Calculated properties

Q: What does DFT (r2SCAN) give for Hg_Ga (site 1 of 3) in Ca₄MgGa₃ [P4/mmm] (substitution level 1/12)?
A: The unit cell dimension a is 5.247 angstrom, the unit-cell edge length c is 7.455 angstrom, the mean distance between the dopant and its 8 nearest neighbours is 3.189 angstrom and the volume change per atom is 0.674 %.

Task: estimate the DFT (r2SCAN) result for C_N (site 4 of 4) in Sc₆GaN₇ [C2/m] (substitution level 1/21).
Answer: unit cell dimension a 10.45 angstrom, lattice parameter b 3.165 angstrom, unit-cell edge length c 9.517 angstrom, mean distance between the dopant and its 6 nearest neighbours 2.265 angstrom and volume change per atom 0.594 %